Crystal & Symmetry & Case & Functional & Remark & Result \\
\hline
pristine W(110) & - & reaction MoOCl4 → MoOCl3* + Cl* at a full inhibitor layer of (dimethylamino)trimethylsilane (bound by SiMe3(NMe2) → SiC5H14N* + ½ H2; 2.0 per nm²), at a gas pressure of 10 Pa, in a 1.48 nm² simulation cell & transition-state theory on optB88-vdW//r2SCAN+rVV10 & not checked against measurements; the inhibitors move aside, over an unknown barrier; with estimated vibrations & activation energy of the reaction from the adsorbed state, from the local Arrhenius slope at 400 °C 0.57 eV; log10 of the first-order rate constant for reaction of the adsorbed species, in s⁻¹, at 400 °C 8.9; log10 of the forward rate per site in s⁻¹ at 400 °C, ignoring the reverse reaction 4.1 \\
Al2O3 on cation-terminated In0.5Ga0.5As(001) & - & O atom (bonded to 4 Al at 1.88 to 1.97 Å; 2.6 Å into the amorphous Al2O3 from the interface) in a stack & HSE06 ΔSCF & atoms' shifts narrowly missed their lab check; one small model of the interface; the alloy is an ordered stand-in & O 1s binding energy shift relative to the average inside the amorphous Al₂O₃ -0.31 eV \\
a shorted capacitor of polar (Pca21) HfO2 (001) between Ta-ended TaN(111) electrodes & - & 8 cation planes thick, rock-salt TaN strained to fit the film, abrupt single-domain model, polarization counted from cubic fluorite & r2SCAN+rVV10 & not checked against measurements; an electrode reconstructed & ratio of the out-of-plane polarization in the middle of the film to that of the bulk 111 % \\
H-free a-SiO_xC_y with 9 at.% C (cell composition Si₄₂C₁₀O₆₄) & - & reaction Si-C + NH3 → Si-NH2 + H-C of one molecule with one Si-C bond, avg. over 3 typical bond sites & rev-vdW-DF2 on r2SCAN+rVV10 geometries & the same calculation in r2SCAN+rVV10 missed its lab check on reaction energies; the glass is a bond-switching model & net reaction energy E_rxn (reference: molecule in vacuum and empty glass matrix, negative values favorable) 1.05 eV \\
solution-phase equilibrium C₃H₁₀N₂ + [Zn(H₂O)₆]²⁺ ⇌ [Zn(C₃H₁₀N₂)(H₂O)₄]²⁺ + 2 H₂O (solvent: water) & - & ligand, in any protonation state: 1,3-diaminopropane & r2SCAN-D4/SMD//B3LYP-D4 with 12 explicit outer waters & the same calculation in ωB97M-V/SMD missed its lab check; the method's mean absolute error on like measurements is 1.9 log units & log K for binding at 25 °C 7.5 \\
reaction cyclo[C(CHCH3)CHCHCHCHCH]* → cyclo[C(CHCH2)CHCHCHCHCH]* + H* on Ru(0001) precovered with 2.0 CN per nm² & - & surface cell area 1.02 nm² & optB88-vdW//rev-vdW-DF2 & the same calculation in rev-vdW-DF2 missed its lab check on clean surfaces' barriers & barrier height from the adsorbed reactant to the transition state 0.79 eV; E_TS − E(separately adsorbed products) 0.97 eV; change in transition-state energy from the clean surface, with both energies relative to the gas -0.23 eV \\
*Ni(C₂H₅)Cl → *Ni(C₂H₄)Cl + *H on the Al/Ni-terminated NiAl(110) facet & - & - & rev-vdW-DF2 & the barrier may be too low, as DFT didn't follow the whole path & carbon-hydrogen distance in the activated complex (bond being broken) 1.44 Å; imaginary frequency of the transition state (magnitude, rigid slab) 865 cm⁻¹; net atomic Bader charges summed over the adsorbate in the transition state -0.96 e; zero-point energy correction to the forward activation energy -0.10 eV \\
amorphous Si₃N₄ surface with 4.3 NH₂ nm⁻² and 4.3 NH nm⁻² & - & HfCl4 adsorbed on a full inhibitor layer of butylamine (bound by BuNH2 → C4H11N*; 1.7 per nm²), less one molecule per cell,, 1.16 nm² supercell & r2SCAN+rVV10 & not checked against measurements; one patch of a glass that a learned potential made; the slab has a lower form & molecular adsorption energy (negative if bound) -2.71 eV \\
amorphous In-Ga-Zn-O (In:Ga:Zn = 4:2:3) & - & In atom (bonded to 6 O at 2.13 to 2.35 Å), defect-free quenched configuration #5 & r2SCAN with semicore states & such values missed their lab check, which had only other elements; a learned potential made the glass & C_Q(¹¹⁵In) -158 MHz \\
bare (110) face of RuAl & - & surface Ru atom (bonded to H, 6 Al and 4 Ru, and to Si of the adsorbate; 0.1 Å above the adsorbate-free surface's top heavy atom; one of 2 alike) beside reacted SiH3(NEt2) (split into C4H11NSi (on Al and Ru) and 2 × H (on Ru)), θ = 1.00 nm⁻² & PBEsol ΔSCF on r2SCAN+rVV10 geometries & its lab check passed, but had no case like this; its calibration, in a metal, may not carry over; other products may be lower & Ru 3d5/2 binding energy (referenced to the Fermi level, calibrated to one measured line) 278.93 eV \\
reaction Al(CH3CH(CH2)CH3)3(g) + Co(EtCp)2(g) → CoAl(s) + 2 cyclo[C(CHCH3)CHCHCHCH](g) + CH3CH(CH3)CH3(g) + 2 CH3C(CH2)CH3(g) + 3/2 H2(g) & - & - & r2SCAN+rVV10//rev-vdW-DF2 & this method missed its lab check, putting depositions too far uphill & electronic energy of reaction 2.09 eV; reaction free energy at 200 °C with each gas at 1 bar -1.58 eV; reaction free energy at 300 °C with each gas at 1 bar -2.25 eV; reaction free energy at 400 °C with each gas at 1 bar -2.91 eV \\
cubic InP & F4̄3m, cubic & Si_In-P_In complex, charge +1, Cs symmetry, local vibrational mode: the 5th highest of 10 found about its light atoms & r²SCAN & the defect has a further local mode, which wasn't calculated; further local modes may be missing & ω_harm 372 cm⁻¹ \\
Ir(CH₂CHCH₂)(CO)₂(ads) → Ir(CH₂CHCH₂)(CO)(ads) + CO(ads) on Ir(211) & - & - & RPBE//rev-vdW-DF2 & - & barrier height from the adsorbed reactant to the transition state 0.03 eV \\
w-CoO(0001) with a bridging OH density of 5.7 × 10¹⁴ cm⁻² (Co native oxide model) & - & MoCl5 adsorbed, 1.40 nm² supercell & transition-state theory on r2SCAN+rVV10 & not checked against measurements; includes a rearrangement of the surface & Arrhenius activation energy of molecular desorption at 250 °C 4.37 eV; log10(ν_des / s⁻¹) for desorption of the intact molecule at 250 °C 17.5; lg(k_des/s⁻¹), molecular desorption, T = 150 °C -34.5; lg(k_des/s⁻¹), molecular desorption, T = 250 °C -24.5; lg(k_des/s⁻¹), molecular desorption, T = 350 °C -17.8; lg(k_des/s⁻¹), molecular desorption, T = 450 °C -12.9 \\
the gas-phase reaction SbH2(OEt) → SbH + EtOH & - & - & ωB97M-V//PBE0-D3(BJ) & not checked against measurements; the products need a change of spin & single-step enthalpy barrier at 298 K 197.6 kJ mol⁻¹; Gibbs activation energy of the one-step reaction at 298 K and 1 bar 196 kJ mol⁻¹; Gibbs activation energy of the one-step reaction at 500 K and 1 bar 195 kJ mol⁻¹; Gibbs activation energy of the one-step reaction at 700 K and 1 bar 194 kJ mol⁻¹ \\
Ni₂B & I4/mcm, tetragonal & geometry optimized at the r²SCAN level & r²SCAN & - & a-axis ρ₀λ figure of merit in the constant-mean-free-path approximation 9.22 ×10⁻¹⁶ Ω m²; product of bulk resistivity and electron mean free path for current along c, with constant mean free path 5.85 ×10⁻¹⁶ Ω m²; ratio λ/⟨σ⟩ of mean free path to direction-averaged conductivity (constant λ) 7.73 ×10⁻¹⁶ Ω m² \\
the gas-phase dissociative ionization e⁻ + InH(NH2)2 → InH(NH2) + NH2⁺ + 2 e⁻ & - & - & r2SCAN-D4//ωB97X-D3(BJ) & not checked against measurements & thermochemical reaction threshold ΔE(0 K) 14.01 eV \\
fifth intermediate in the aqueous cleavage of the Si-N bond of Si(NH2)3-N(SiH3)2 (a cluster model of silicon nitride) by water (helped by NH4⁺) & - & 3 further explicit waters, etchant at 1 mol/L, associative path; at this point: adduct & ωB97M-V/SMD//B3LYP-D4 & - & WBI(Si–N_leaving) 0.47; central Si atomic charge (IAO) 1.72 e; partial charge on the leaving nitrogen from intrinsic atomic orbital analysis -1.12 e \\
the reaction Si2Cl6* → SiCl2SiCl3* + Cl* on Ni/Si-terminated NiSi(111) precovered with 2.6 Si per nm² & - & 1.16 nm² cell & rev-vdW-DF2 & - & silicon-chlorine distance in the activated complex (bond being broken) 2.19 Å; imaginary frequency of the transition state (magnitude, rigid slab) 45 cm⁻¹; net atomic Bader charges summed over the adsorbate in the transition state -0.38 e; zero-point energy correction to the forward activation energy -0.03 eV \\
amorphous HfO2 with 6.7 OH per nm² & - & reaction OH* + Hhfac → hfac* + H2O (Hhfac = hexafluoroacetylacetone (enol)), 1.19 nm² cell, gas at 10 Pa & transition-state theory on optB88-vdW//r2SCAN+rVV10 & r2SCAN+rVV10 missed its lab check on sticking probabilities; one patch of a glass that a learned potential made; other bonds change too; with estimated vibrations & log10(r_net / s⁻¹) per site at 150 °C, competing reactions neglected 4.2; log10(r_net / s⁻¹) per site at 250 °C, competing reactions neglected 4.1; log10(r_net / s⁻¹) per site at 350 °C, competing reactions neglected 3.2; log10(r_net / s⁻¹) per site at 450 °C, competing reactions neglected 2.9 \\
vapor-phase ligand metathesis of AlH(CH₃)₂ with SiH₂Cl₂ giving AlH(CH₃)Cl and SiH₂ClCH₃ & - & - & transition-state theory with Eckart tunneling on ωB97M-V//ωB97X-D3(BJ) & not checked against measurements & log10 of the high-pressure-limit rate constant (cm³ molecule⁻¹ s⁻¹) at 100 °C -25.0; log10 of the high-pressure-limit rate constant (cm³ molecule⁻¹ s⁻¹) at 200 °C -22.9; log10 of the high-pressure-limit rate constant (cm³ molecule⁻¹ s⁻¹) at 300 °C -21.5; log10 of the high-pressure-limit rate constant (cm³ molecule⁻¹ s⁻¹) at 400 °C -20.5 \\
dissociative electron ionisation of an isolated C₂HF molecule giving neutral C₂F, H⁺ and 2 outgoing electrons & - & parent molecule: fluoroacetylene & B2GP-PLYP-D3(BJ)//ωB97X-D3(BJ) & this method's mean absolute error is over its lab check's limit & thermochemical reaction threshold ΔE(0 K) 19.33 eV \\
TiO₂ in its rutile form & - & (101) film at -0.5% biaxial strain, space group P21/c, the ideal rutile cell's axes, single domain at 0 K and fixed strain & LDA & the same calculation in r2SCAN+rVV10 missed its lab check; functionals disagree over twofold along one direction; undoped rutile TiO2 comes out much too soft & smallest eigenvalue of the static dielectric tensor 173; second-largest eigenvalue of the total (electronic + ionic) dielectric tensor 175; largest eigenvalue of the static dielectric tensor 287 \\
Si(100)(2×1) saturated with one OH/H pair per dimer (all OH on one side of the row) & - & inhibitor layer of aniline (bound by aniline → C6H6N* + H*, opening a bond of the surface), 1.18 nm² supercell & ωB97M-V//r2SCAN+rVV10 & r2SCAN+rVV10 missed its lab check on layers' densities and losses; this layer may not form & full-layer coverage, until sites run out or further molecules gain over 0.5 eV less than the first 2.5 molecules per nm² \\
gaseous Zr(C13H19)(C7H7) (C13H19 has SMILES C=C(C)[CH-]C1=CCC2CC1C2(C)C, C7H7 has SMILES C1=CC=C[CH-]C=C1) & - & from the crystal with space group P212121, 4 formula units per primitive cell & rev-vdW-DF2 & - & dipole moment magnitude 2.62 D; mean r(Zr–C) 2.434 Å \\
bare AlN(101̄0) facet & - & reaction Hf(NMe2)4 → Hf(NMe2)3* + NMe2* (dissociative adsorption), 0.93 nm² surface cell & HSE06-D3(BJ)//r2SCAN+rVV10 & r2SCAN+rVV10 missed its lab check on barriers; a barrierless path may exist; a higher saddle may lie on the way; a lower path may exist; crowded by its periodic images; the saddle covers only a later part of the step & barrier height with respect to the start of the path 0.29 eV; energy of the transition state above the separated reactants -5.56 eV; activation energy of the reverse reaction 0.19 eV \\
amorphous Al2O3 with 7.2 OH per nm² & - & reaction O-H* + SiMe3(OMe) → O-SiMe3* + MeOH (SiMe3(OMe) = methoxytrimethylsilane), 1.11 nm² cell & HSE06-D3(BJ)//r2SCAN+rVV10 & r2SCAN+rVV10 missed its lab check on barriers; crowded by its periodic images; one patch of a glass that a learned potential made; the slab has a lower form & E_TS − E_IS, with the adsorbed state as initial state (IS) 1.30 eV; saddle-point energy relative to the isolated reactants 0.13 eV \\
amorphous InGaZnO4 with 6.9 OH per nm² & - & F atom (bonded to Ga of the surface; accepting an H bond from O) of reacted F2 (split into F (on Ga and Zn) and F (on Ga)), coverage 0.86 per nm² & HSE06 ΔSCF on r2SCAN+rVV10 geometries & not checked against measurements; one small patch, and a learned potential made the glass; the surface is metastable, as it has a lower form; other products may be lower & F 1s BE shift (reference: F attached to F in F₂ vapor) -7.92 eV \\
SnF₂⁻ formation by electron attachment to gas-phase SnF₂Cl with loss of a neutral chlorine atom & - & - & CCSD(T)//ωB97X-D3(BJ) & not checked against measurements & thermochemical reaction threshold ΔE(0 K) 0.44 eV \\
gas-phase dissociative ionization e⁻ + dmp → (CH3)2NCH2CH2⁺ (rearranged) + CH2 + 2 e⁻ & - & parent molecule: 3-dimethylaminopropyl radical & CCSD(T)//ωB97X-D3(BJ) & not checked against measurements & thermochemical reaction threshold ΔE(0 K) 8.86 eV \\
gaseous MoO2Cl2(NHMe2) & - & name: dichloro(dimethylamine)dioxomolybdenum & ωB97M-V//ωB97X-D3(BJ) & - & Cl 3p contribution to the orbital from which the electron is removed in vertical ionisation 95 %; root-mean-square (RMS) radius of the orbital from which the electron is removed in vertical ionization 2.0 Å \\
aqueous-phase B–O bond scission by H2O in the B(OH)F–OSi(OH)₃ cluster model of borosilicate glass & - & associative pathway in pure water, 3 extra explicit H2O & ωB97M-V/SMD//B3LYP-D4 & this method missed its lab check; in ωB97M-V/SMD it lies below a neighboring minimum, so is no barrier from that side & free energy of the hydrogen-transfer transition state TS2 with respect to the isolated reactants at 25 °C 7.0 kJ mol⁻¹; G_rel of the 3rd TS (H transfer, T = 25 °C, zero at separated reactants) 19.7 kJ mol⁻¹ \\